H4MnPO5F (space group P-1, no. 2), neutral V_H (site 4 of 4), supercell of 24 atoms by r2SCAN+rVV10 -> net spin moment of the cell 9 μB, largest spin moment on one atom 4.395 μB
CaO4Cl2, neutral V_Cl in a sheet, supercell of 28 atoms by DFT (PBEsol) -> net spin moment of the cell 1 μB, largest spin moment on one atom 0.323 μB